With r²SCAN, static, by perturbation theory, we obtain for Ca6La6O3(BO3)8 (P-62m) a static Kurtz–Perry effective NLO coefficient dKP of 2.05 pm/V and a largest zero-frequency second-harmonic coefficient d for co-polarized fields of 2.97 pm/V.
With r²SCAN, static, by perturbation theory, we obtain for CsSnAsF6 (R3m) a static Kurtz–Perry effective NLO coefficient dKP of 0.87 pm/V and a largest zero-frequency second-harmonic coefficient d for co-polarized fields of 1.33 pm/V.
Calculations on CaAl₂O₇B₂ (R32, rhombohedral) with r²SCAN, static, by perturbation theory yield a static Kurtz–Perry effective NLO coefficient dKP of 0.85 pm/V and a largest zero-frequency second-harmonic coefficient d for co-polarized fields of 1.23 pm/V.
With r²SCAN, static, by perturbation theory, we obtain for defect chalcopyrite Al₂ZnTe₄ a static Kurtz–Perry effective NLO coefficient dKP of 34.97 pm/V and a largest zero-frequency second-harmonic coefficient d for co-polarized fields of 47.78 pm/V.
With r²SCAN, static, by perturbation theory, we obtain for BTeO3F (R3) a static Kurtz–Perry effective NLO coefficient dKP of 1.84 pm/V and a largest zero-frequency second-harmonic coefficient d for co-polarized fields of 2.63 pm/V.
Calculations on AlKHF₃ (P4bm, tetragonal) with r²SCAN, static, by perturbation theory yield a static Kurtz–Perry effective NLO coefficient dKP of 0.59 pm/V and a largest zero-frequency second-harmonic coefficient d for co-polarized fields of 0.71 pm/V.
Calculations on Ag₂BaGeS₄ (I4̄2m, tetragonal) with r²SCAN, static, by perturbation theory yield a static Kurtz–Perry effective NLO coefficient dKP of 6.49 pm/V and a largest zero-frequency second-harmonic coefficient d for co-polarized fields of 8.86 pm/V.